Simulation summary

Within DFT-HSE06, YPt2Cu2 (space group I4/mmm) (remark: doubtful: it includes the strain energy of another functional's geometry) is found to have a formation energy per atom of -0.67 eV per atom.

Ag$_{5}$Ti$_{2}$ (space group I4/mmm) was studied in WC (remark: doubtful: it includes the strain energy of another functional's geometry), where its formation energy per atom equals -0.04 eV per atom.

Within WC, Y$_{2}$CaAs$_{2}$ (space group P4/mbm) (remark: doubtful: it includes the strain energy of another functional's geometry) is found to have a formation energy per atom of -1.21 eV per atom.

Within SCAN, Al$_{4}$Ga$_{4}$AsSb$_{7}$ (space group Cm) (remark: doubtful: it includes the strain energy of another functional's geometry) is found to have a formation energy per atom of -0.21 eV per atom.

Within r²SCAN+SOC, AgAuZr$_{2}$ (space group P4mm) is found to have a formation energy per atom of -0.39 eV per atom.

Within PET-OMat-S (machine-learned potential), Ir$_{4}$Fe$_{3}$Cr (space group I4/mmm) is found to have a formation energy per atom of -0.11 eV per atom.

Within vdW-DF-C09, AgCa$_{2}$N (space group Cmcm) is found to have a formation energy per atom of -0.89 eV per atom.

Cu$_{4}$Mg$_{2}$Ca (space group I4/mmm) was studied in SG4 (remark: doubtful: it includes the strain energy of another functional's geometry), where its formation energy per atom equals -0.03 eV per atom.